DFT-PBEsol predicts that Mg2CdHgSe4 (I-42m, tetragonal) has a theoretical electronic band gap of 0.98 eV.
LAK gives La3AlO (Pm-3m, cubic) (+2.25% [110]/[001] shear strain) an electronic DOS in a window of about ±0.2 eV centered on the Fermi energy of 0.586 states/eV per atom, a strain energy of 1.546 meV/atom and a τ of 0.837 GPa.